{"formula": "KLaSn2O6", "sg": "P4/mmm", "case": "at 7.5 GPa", "xc": "GGA-PBE", "(V − V0)/V0 [%]": -4.601}
{"formula": "ZnAlC", "sg": "F-43m", "xc": "r2SCAN+SOC", "total density of states (TDOS) at EF [states/eV per atom]": 0.516, "avg. Fermi velocity vF [10⁵ m/s]": 7.206}
{"formula": "AgORb", "sg": "P4/nmm", "case": "in the unit cell of RbKO", "xc": "revPBE+D3(BJ)", "calculated VBM–CBM gap [eV]": 0.44}
{"formula": "Ti2SiO6", "sg": "C2", "case": "-2% uniaxial strain along [001]", "xc": "AM05", "remark": "doubtful", "conduction-band effective mass [m0]": 1.49}
{"formula": "Al2GaLaSb4", "sg": "Cm", "xc": "r²SCAN", "ρ [g/cc]": 5.037, "nearest-neighbor distance averaged over all atoms [Å]": 2.715, "unit-cell edge length a [Å]": 15.36, "unit-cell parameter b [Å]": 4.490, "lattice constant c [Å]": 7.171, "angle β between the conventional lattice vectors a and c [°]": 92.11}
{"formula": "Cd2SbTaAs4", "sg": "Pmm2", "xc": "MACE-MPA-0 (machine-learned potential)", "remark": "without LO-TO splitting", "highest-frequency Γ mode without LO–TO splitting [cm^-1]": 212}
{"formula": "MoS2Se2W", "sg": "P3m1", "case": "biaxially strained by -2.4% in the (0001) plane", "xc": "GLLB-SC", "conduction-band effective mass [m0]": 0.70}
{"formula": "cesium trichlorogermanate", "sg": "R3m", "xc": "r²SCAN", "V/N [Å3/atom]": 32.1}
{"formula": "AlGaNSb", "sg": "P3m1", "xc": "r2SCAN+rVV10", "remark": "doubtful", "mean density of states in a window of roughly ±0.2 eV centred on EF [states/eV per atom]": 0.266, "avg. Fermi velocity vF [10⁵ m/s]": 8.344}
{"formula": "O6Si2Zr", "sg": "C222", "xc": "GGA-PBEsol", "V/N [Å3/atom]": 17.2}
{"formula": "AlGaPSb", "sg": "Pmm2", "xc": "GGA-PBEsol", "wavenumber of the lowest-lying optical phonon at the Brillouin zone centre (negative if imaginary) [cm^-1]": 72.74}
{"formula": "Hf2N4TiZr", "sg": "P2/m", "case": "biaxially strained by -2% in the (100) plane", "xc": "GGA-PBEsol", "remark": "doubtful", "strain energy [meV/atom]": 14.40}
{"formula": "MgCd2O3", "sg": "P-3m1", "case": "+2% biaxial strain in the (0001) plane, other dimensions held", "xc": "HSE06@PBE", "calculated minimum direct band gap [eV]": 1.751}
{"formula": "ordered Ge0.5Si0.5O2", "sg": "P-42_1m", "case": "biaxially strained by +1.2% in the (001) plane", "xc": "rigid-ion Morse (force field)", "strain energy [meV/atom]": 3.455, "average of the two in-plane principal stresses (tension taken as positive) [GPa]": 5.054}
{"formula": "Al4PAs3", "sg": "Amm2", "xc": "PBEsol+D3(BJ)", "bulk modulus B0 [GPa]": 80}
{"formula": "LaRu3Si2", "sg": "P6/mmm", "case": "started as P6/mmm", "xc": "LDA", "mean density of states in a window of roughly ±0.4 eV centred on EF [states/eV per atom]": 0.830}
{"formula": "Al3In3N4Sb2", "sg": "P3m1", "xc": "GGA-PBEsol", "ΔEf [eV atom⁻¹]": -0.10}
{"formula": "Ni5Pd2PtSi8", "sg": "Pm", "case": "biaxially strained by -4.5% in the (100) plane", "xc": "GGA-PBEsol", "unit-cell edge length a [Å]": 5.593, "unit-cell parameter b [Å]": 3.237, "lattice constant c [Å]": 10.98, "ρ [g/cc]": 7.736, "nearest-neighbor distance averaged over all atoms [Å]": 2.287, "d_min(Pt–first shell) [Å]": 2.367}
{"formula": "ordered InP0.5As0.5", "sg": "P-4m2", "xc": "GGA-PBEsol", "ρ [g/cc]": 5.202, "nearest-neighbor distance averaged over all atoms [Å]": 2.577, "unit-cell edge length a [Å]": 4.232, "lattice constant c [Å]": 5.980, "average In-site bond length (4 nearest neighbors) [Å]": 2.591}
{"formula": "ordered GeS0.4Se0.6", "sg": "C2/m", "xc": "r²SCAN", "ΔEf [eV atom⁻¹]": -0.14}
{"formula": "B20 AlPt", "sg": "P2_13", "xc": "GGA-PBE", "unit-cell edge length a [Å]": 4.916, "ρ [g/cc]": 12.41, "nearest-neighbor distance averaged over all atoms [Å]": 2.622, "lab value": "a = 4.864 Å (FeSi type (B20)), density = 12.8 g/cm³ (X-ray)"}
{"formula": "ordered Sn0.5Si0.5S2", "sg": "I-4", "xc": "GGA-PBEsol", "conduction-band effective mass [m0]": 0.40}
{"formula": "B3C3Gd", "sg": "R3m", "xc": "GGA-PBEsol", "remark": "doubtful", "maximum atom-resolved spin moment [μ_B]": 6.782}
{"formula": "α-LiNOSi", "case": "uniaxially strained by -3.6% along [010], zero transverse strain", "xc": "vdW-DF-C09", "conduction-band effective mass [m0]": 0.48}